First-principles data

## slab model of the monoclinic Hf₀.₅Zr₀.₅O₂ (-111) surface (P21/c, free-standing, 5 cation layers), Hf and Zr in alternate planes, with 4 H2O taken up on each face per 44 Å² cell
LDA on r²SCAN+rVV10 geometries results
remark: not checked against measurements; some molecules are loosely bound and turn easily; sensitive to the arrangement of H
abs. face-to-face vacuum-level offset: 0.03 eV

## a free-standing (010) film of 6 cation layers cut from monoclinic (P21/c) HfO2, with 4 H2O taken up on each face per 26 Å² cell
r²SCAN+rVV10 results
remark: not checked against measurements; some molecules are loosely bound and turn easily; sensitive to the arrangement of H
abs. face-to-face vacuum-level offset: 0.00 eV
ionization potential change ΔI compared with the bare slab (bulk valence band top to vacuum level, both faces averaged): -2.65 eV

## a free-standing (112) film of 8 cation layers cut from tetragonal (P42/nmc) ZrO2, indexed on a 3.6 × 3.6 × 5.2 Å cell, with 5 H2O taken up on each face per 37 Å² cell
PBEsol on r²SCAN+rVV10 geometries results
remark: not checked against measurements; it may have no barrier to the lower form; some molecules are loosely bound and turn easily; sensitive to the arrangement of H; only metastable
abs. face-to-face vacuum-level offset: 0.01 eV